Computed values

ZnSiPAs in No. 24, Te substitutional on P, 1 in every 8 substituted by PBEsol => substitution energy 1.51 eV
Ba₂PtCuSb₂ in No. 187, Sn substitutional on Sb (next to 3 Pt), 1 in every 8 substituted by r2SCAN+rVV10+SOC => substitution energy 0.82 eV
Ta4CN3 in P-6m2, O substituting for N (site 1 of 2), 1 in 12 by HSE06 (remark: doubtful: it includes the strain energy of another functional's geometry) => substitution energy -1.56 eV
Sr₂Bi₂O₅ in No. 11, Zr substitutional on Bi (site 1 of 2), 1 in every 8 substituted by PBEsol => substitution energy -4.30 eV
NdP in Fm-3m, Sc substituting for Nd, 1 in 16 by PBEsol (remark: doubtful) => substitution energy 0.12 eV
Ba4Mg3Ag in P4/mmm, In substituting for Mg (14-fold site), 1 in 12 by PBEsol (remark: doubtful) => substitution energy -0.82 eV
Ge in No. 96, substitutional Au atom (site 1 of 2), 1 in every 48 substituted by r²SCAN => substitution energy 1.23 eV
CoAlGe in No. 129, Pb substitutional on Ge, 1 in every 8 substituted by LDA (remark: doubtful: it includes the strain energy of another functional's geometry) => substitution energy 1.69 eV